Q: What does TASK on r2SCAN geometries give for bulk AlAs (F-43m) in which Se substitutes for 6.25% of the As (N_Se = 1.4×10²¹ cm⁻³) (periodic array of neutral dopants, at the undoped r2SCAN lattice, no spin-orbit coupling) (remark: not checked against measurements)?
A: The shift of the valence band edge on doping (aligned at the host's cores) is -0.116 eV, the spectral weight kept by the valence band edge is 96 %, the share of the valence band edge on Se is 2.2 %, the shift of the conduction band edge on doping (aligned at the host's cores) is -0.133 eV, the spectral weight kept by the conduction band edge is 99 % and the share of the conduction band edge on Se is 4.0 %.

Q: What does TASK on r2SCAN geometries give for MgZnO2, Pmc2₁ phase, with 12.5% of Zn replaced by Al (2.6 × 10^21 cm^-3) (ordered alloy, periodic array of neutral dopants, at the undoped r2SCAN lattice, no spin-orbit coupling) (remark: not checked against measurements)?
A: The shift of the valence band edge on doping (aligned at the host's cores) is -0.085 eV, the spectral weight kept by the valence band edge is 78 %, the share of the valence band edge on Al is 0.1 %, the shift of the conduction band edge on doping (aligned at the host's cores) is -0.187 eV, the spectral weight kept by the conduction band edge is 99 % and the share of the conduction band edge on Al is 1.9 %.

Q: What does r2SCAN on r2SCAN+rVV10 geometries give for S-site-doped 2H-MoS2 (P63/mmc) with an atomic ratio F/(S + F) of 1% (3.7×10²⁰ cm⁻³) (bulk layered crystal, periodic array of neutral dopants, at the undoped r2SCAN+rVV10 lattice, site symmetry m, no spin-orbit coupling) (remark: not checked against measurements; another form is close in energy, and other methods may prefer it)?
A: The shift of the valence band edge on doping (aligned at the host's cores) is -0.005 eV, the spectral weight kept by the valence band edge is 98 %, the share of the valence band edge on F is 0.1 %, the spin splitting of the valence band edge (minority minus majority) is 0.008 eV, the shift of the conduction band edge on doping (aligned at the host's cores) is -0.009 eV and the spectral weight kept by the conduction band edge is 89 %.

Q: What does HSE06 on r2SCAN geometries give for arsenic-doped InP (F-43m) with a dopant concentration of 6.1×10²⁰ atoms/cm³ (3.12% of the phosphorus replaced) (periodic array of neutral dopants, at the undoped r2SCAN+rVV10 lattice, no spin-orbit coupling) (remark: not checked against measurements)?
A: The shift of the valence band edge on doping (aligned at the host's cores) is 0.017 eV, the spectral weight kept by the valence band edge is 100 %, the share of the valence band edge on As is 3.1 %, the shift of the conduction band edge on doping (aligned at the host's cores) is 0.000 eV, the spectral weight kept by the conduction band edge is 100 % and the share of the conduction band edge on As is 1.4 %.

Q: What does HSE06 on r2SCAN geometries give for bulk GaAs (F-43m) in which Y substitutes for 6.25% of the Ga (N_Y = 1.4×10²¹ cm⁻³) (periodic array of neutral dopants, at the undoped r2SCAN lattice, no spin-orbit coupling) (remark: not checked against measurements)?
A: The shift of the valence band edge on doping (aligned at the host's cores) is -0.123 eV, the spectral weight kept by the valence band edge is 95 %, the share of the valence band edge on Y is 6.1 %, the shift of the conduction band edge on doping (aligned at the host's cores) is 0.101 eV, the spectral weight kept by the conduction band edge is 86 % and the share of the conduction band edge on Y is 0.4 %.

Q: What does DFT-r2SCAN give for beryllium-doped InSb (F-43m) with a dopant concentration of 4.5×10²⁰ atoms/cm³ (3.12% of the indium replaced) (periodic array of neutral dopants, at the undoped r2SCAN+rVV10 lattice, no spin-orbit coupling) (remark: not checked against measurements)?
A: The shift of the valence band edge on doping (aligned at the host's cores) is 0.027 eV, the spectral weight kept by the valence band edge is 98 %, the share of the valence band edge on Be is 0.3 %, the shift of the conduction band edge on doping (aligned at the host's cores) is 0.058 eV, the spectral weight kept by the conduction band edge is 99 % and the share of the conduction band edge on Be is 0.9 %.

Task: estimate the DFT-r2SCAN result for ZnTe (F-43m) with I on 1.56% of the Te sites (2.8×10²⁰ cm⁻³) (periodic array of neutral dopants, at the undoped r2SCAN+rVV10 lattice, no spin-orbit coupling) (remark: not checked against measurements).
Answer: shift of the valence band edge on doping (aligned at the host's cores) -0.026 eV, spectral weight kept by the valence band edge 98 %, share of the valence band edge on I 0.4 %, shift of the conduction band edge on doping (aligned at the host's cores) -0.041 eV, spectral weight kept by the conduction band edge 98 % and share of the conduction band edge on I 1.0 %

Task: estimate the LAK on r2SCAN+rVV10 geometries result for W-site-doped 2H-WS2 (P63/mmc) with an atomic ratio Mo/(W + Mo) of 4.17% (7.7×10²⁰ cm⁻³) (bulk layered crystal, periodic array of neutral dopants, at the undoped r2SCAN+rVV10 lattice, no spin-orbit coupling) (remark: not checked against measurements).
Answer: shift of the valence band edge on doping (aligned at the host's cores) -0.009 eV, spectral weight kept by the valence band edge 100 %, share of the valence band edge on Mo 4.2 %, shift of the conduction band edge on doping (aligned at the host's cores) -0.015 eV, spectral weight kept by the conduction band edge 97 % and share of the conduction band edge on Mo 8.7 %

Q: What does HSE06 on r2SCAN geometries give for ZnTe (F-43m) with Cu on 6.25% of the Zn sites (1.1×10²¹ cm⁻³) (periodic array of neutral dopants, at the undoped r2SCAN+rVV10 lattice, no spin-orbit coupling) (remark: not checked against measurements)?
A: The shift of the valence band edge on doping (aligned at the host's cores) is 0.191 eV, the spectral weight kept by the valence band edge is 93 %, the share of the valence band edge on Cu is 7.7 %, the shift of the conduction band edge on doping (aligned at the host's cores) is 0.074 eV, the spectral weight kept by the conduction band edge is 98 % and the share of the conduction band edge on Cu is 1.2 %.

Task: estimate the TASK on r2SCAN geometries result for rutile GeO2 (P42/mnm) with a 2.08% Mo fraction on the Ge sublattice (7.5×10²⁰ cm⁻³) (periodic array of neutral dopants, at the undoped r2SCAN lattice, no spin-orbit coupling) (remark: not checked against measurements).
Answer: shift of the valence band edge on doping (aligned at the host's cores) -0.010 eV, spectral weight kept by the valence band edge 100 %, share of the valence band edge on Mo 0.0 %, spin splitting of the valence band edge (minority minus majority) 0.002 eV, shift of the conduction band edge on doping (aligned at the host's cores) 0.095 eV and spectral weight kept by the conduction band edge 97 %

Task: estimate the LAK on r2SCAN+rVV10 geometries result for Mo-site-doped 2H-MoTe2 (P63/mmc) with an atomic ratio Nb/(Mo + Nb) of 2% (2.6×10²⁰ cm⁻³) (bulk layered crystal, periodic array of neutral dopants, at the undoped r2SCAN+rVV10 lattice, no spin-orbit coupling) (remark: not checked against measurements).
Answer: shift of the valence band edge on doping (aligned at the host's cores) 0.031 eV, spectral weight kept by the valence band edge 96 %, share of the valence band edge on Nb 2.2 %, shift of the conduction band edge on doping (aligned at the host's cores) 0.013 eV, spectral weight kept by the conduction band edge 99 % and share of the conduction band edge on Nb 0.5 %

Task: estimate the LAK on r2SCAN geometries result for AlSb (F-43m) with Mg on 3.12% of the Al sites (5.4×10²⁰ cm⁻³) (periodic array of neutral dopants, at the undoped r2SCAN+rVV10 lattice, no spin-orbit coupling) (remark: not checked against measurements).
Answer: shift of the valence band edge on doping (aligned at the host's cores) 0.071 eV, spectral weight kept by the valence band edge 96 %, share of the valence band edge on Mg 0.5 %, shift of the conduction band edge on doping (aligned at the host's cores) 0.045 eV, spectral weight kept by the conduction band edge 98 % and share of the conduction band edge on Mg 0.3 %

Q: What does LAK on r2SCAN geometries give for diamond (Fd-3m) with 3.12% of the C atoms replaced by Sn (5.5×10²¹ cm⁻³) (periodic array of neutral dopants, at the undoped r2SCAN lattice, no spin-orbit coupling) (remark: not checked against measurements)?
A: The shift of the valence band edge on doping (aligned at the host's cores) is 0.863 eV, the spectral weight kept by the valence band edge is 60 %, the share of the valence band edge on Sn is 18 %, the shift of the conduction band edge on doping (aligned at the host's cores) is -0.002 eV, the spectral weight kept by the conduction band edge is 81 % and the share of the conduction band edge on Sn is 7.1 %.

Q: What does TASK on r2SCAN geometries give for zinc-doped GaSb (F-43m) with a dopant concentration of 5.5×10²⁰ atoms/cm³ (3.12% of the gallium replaced) (periodic array of neutral dopants, at the undoped r2SCAN+rVV10 lattice, no spin-orbit coupling) (remark: not checked against measurements)?
A: The shift of the valence band edge on doping (aligned at the host's cores) is 0.074 eV, the spectral weight kept by the valence band edge is 99 %, the share of the valence band edge on Zn is 1.2 %, the shift of the conduction band edge on doping (aligned at the host's cores) is 0.078 eV, the spectral weight kept by the conduction band edge is 98 % and the share of the conduction band edge on Zn is 0.4 %.